1. methylated amorphous SiO2 with 2.8 Si-CH3/nm² and 1.4 OH/nm² (model of SiOCH), reaction O-H* + Cu(dmap)2 → O-Cu(dmap)* + Hdmap (Cu(dmap)2 = bis(1-dimethylamino-2-propoxo)copper), 1.45 nm² supercell: HSE06-D3(BJ)//r²SCAN+rVV10 (remark: not checked against measurements; one patch of a glass that a learned potential made; the slab may have a lower form) ΔE, separated reactants → adsorbed products -1.23 eV, overall energy change of reaction from isolated reactants to isolated products -0.18 eV, byproduct desorption energy, E_des 1.05 eV
2. amorphous HfO2 with 6.7 OH per nm², carrying the product of Ru(chd)(CO)3 → Ru(chd)(CO)2* + CO, reaction Ru(chd)(CO)2* + H2 → Ru(chd)(CO)2(H2) (which leaves the surface), 1.19 nm² cell, gas at 10 Pa: transition-state theory on r²SCAN+rVV10 (remark: not checked against measurements; one patch of a glass that a learned potential made) base-10 logarithm of the per-site net rate in s⁻¹ at 150 °C, assuming no competing reactions -2.5, base-10 logarithm of the per-site net rate in s⁻¹ at 250 °C, assuming no competing reactions -0.8, base-10 logarithm of the per-site net rate in s⁻¹ at 350 °C, assuming no competing reactions 0.0, base-10 logarithm of the per-site net rate in s⁻¹ at 450 °C, assuming no competing reactions 0.6
3. clean Cu(111) surface, HfCl4 adsorbed on a full inhibitor layer of 1,3-diisopropylimidazol-2-ylidene (bound by IiPr → IiPr*; 1.3 per nm²), 1.48 nm² supercell: optB88-vdW//r²SCAN+rVV10 (remark: not checked against measurements; it binds more strongly between the inhibitors) molecular adsorption energy (negative if bound) -0.68 eV
4. clean TiN(100) surface, reaction [C6H6N]* + LaCp3 → C5H5* + [C6H6N]La(C5H5)2 (LaCp3 = tris(cyclopentadienyl)lanthanum) at a full inhibitor layer of aniline (bound by aniline → C6H6N* + ½ H2; 4.5 per nm²), 1.78 nm² slab cell, gas phase at 10 Pa: transition-state theory on rev-vdW-DF2//r²SCAN+rVV10 (remark: not checked against measurements; an inhibitor lifts off the surface, over an unknown barrier; from a constrained structure, not a true saddle; its electronic state is in doubt; with estimated vibrations) log10 of the first-order rate constant for reaction of the adsorbed species, in s⁻¹, at 250 °C -16.4